Calculated properties

aqueous conversion of [Y(NH3)(H2O)7]³⁺ (square antiprismatic, singlet) to [Y(NH3)(H2O)6]³⁺ (capped trigonal prismatic, singlet), balanced by liquid water by r2SCAN-D4/SMD//B3LYP-D4 with no outer waters (remark: not checked against measurements) -> standard Gibbs energy change (ΔG°, 25 °C) 13.3 kJ/mol
AlMo3 (Pm-3n), suspended (111)-oriented film, 0.75 nm in thickness,, 11 atomic layers, both faces Al-terminated by RPBE on rescaled r2SCAN geometries (remark: not checked against measurements) -> E − E_bulk per atom (0 K, μ of excess atoms set to that of metallic Al) 0.666 eV/atom, excess energy normalised by nominal surface area (T = 0 K, extra atoms referred to aluminum metal) 2.60 J m-2
antipolar orthorhombic (Pbca) Hf0.5Zr0.5O2 doped with 6.25 cat.% Ba, charge-compensated by oxygen vacancies on 3.12% of the O sites, stress-free, one quasi-random Hf15Zr15Ba2O62 cell by r2SCAN+rVV10 (remark: not checked against measurements) -> shortest lattice parameter of the pseudocubic cell 5.008 Å, b_pc (a_pc ≤ b_pc ≤ c_pc) 5.129 Å, longest edge of the pseudocubic cell 5.287 Å
amorphous In2O3 capped with amorphous HfO2, model's 42 O atoms bonded to four In in the amorphous In2O3 in a stack by PBEsol on HSE06 geometries (remark: atoms' shifts narrowly missed their lab check; one small model of the interface) -> average initial-state O 1s core-level shift relative to the mean binding energy inside the amorphous In2O3 0.05 eV, lowest initial-state shift ΔE_B of the O 1s level relative to its mean in the interior of the amorphous In2O3 -0.56 eV, maximum initial-state O 1s core-level shift relative to the mean line inside the amorphous In2O3 0.55 eV
pristine Ru(0001), reaction Hf(MeCp)2Me(OMe) → C14H19HfO* + H* (by C-H scission; Hf(MeCp)2Me(OMe) = methoxo(methyl)bis(methylcyclopentadienyl)hafnium) at a full inhibitor layer of (dimethylamino)trimethylsilane (bound by SiMe3(NMe2) → SiC5H14N* + ½ H2; 1.9 per nm²), 1.57 nm² cell by r2SCAN+rVV10 (remark: not checked against measurements; the inhibitors move aside, over an unknown barrier) -> final-state energy with products adsorbed, relative to reactants at infinite separation -0.42 eV
bond scission of adsorbed CCN that gives C2* and N* on rhodium (111) by rev-vdW-DF2 (remark: not checked against measurements) -> reaction energy relative to isolated adsorbed species, without coadsorbate interactions 0.17 eV
clean (0001)-oriented α-Al2O3 surface, surface O atom (bonded to 3 Al, and to Ti of the adsorbate; level with the adsorbate-free surface's top heavy atom; one of 3 alike) beside reacted TiI4 (split into I3Ti (on Al and O) and I (on Al)), coverage 0.73 per nm² by r2SCAN ΔSCF on r2SCAN+rVV10 geometries (remark: its lab check passed, but had no case like this; other products may be lower; less sure, as electrons probably drifted into a level that the hole pulls down) -> O 1s binding energy (referenced to the vacuum level of the adsorbate-free surface, calibrated to one measured line) 536.60 eV, O 1s core-level shift with respect to the substrate line 1.26 eV, O 1s core-level shift from the substrate line (final-state part only) -0.72 eV
dissociative electron attachment to gas-phase SO2H2 yielding H⁻ and HSO2 by B2GP-PLYP-D3(BJ)//ωB97X-D3(BJ) (remark: not checked against measurements) -> 0 K thermochemical threshold energy 2.37 eV
peroxide state of self-trapped holes (charge +2) in amorphous In-Zn oxide with cation ratio In:Zn = 5:1, on atoms within a few Å of an O site at the top of the valence band, originally bonded to Zn at 1.97 Å, Zn at 1.98 Å, In at 2.18 Å, Zn at 2.19 Å, In at 2.61 Å by HISS (remark: a learned potential made the glass; not checked against measurements, and a related check on crystals missed; one site in one model) -> E_CBM - E(2+/0) 1.30 eV, E(2+/0) - E_VBM 1.38 eV
oxygen vacancy in amorphous mixed In–Zn oxide, metal ratio In:Zn = 1:2, mean over samples, Fermi level at the conduction band minimum, against ½O2 by HISS (remark: a learned potential made the glass; not checked against measurements) -> E_form (q = +2, most stable site) 2.54 eV, E_form (q = 0, most stable site) 2.73 eV
gaseous AlCpCl⁺, singlet, cation of: chloro(cyclopentadienyl)aluminium by ωB97X-D3(BJ) -> Hirshfeld atomic charge of Al 0.68 e, cyclopentadienyl Hirshfeld charge q(Cp) 0.39 e, Hirshfeld atomic charge of Cl -0.07 e
beta-Si3N4 (P63/m), Ge on N's site, on the N site with 3 Si neighbours at a mean 1.74 Å, net spin 1 μB at charge -2 and 0 μB at charge -3 by DD-r2SCAN (remark: it has rearranged away from the named sites; one charge is never the lowest (negative U)) -> configuration coordinate displacement ΔQ for the -2/-3 transition 2.02 amu^½ Å, maximum atomic displacement between charge states -2 and -3 0.19 Å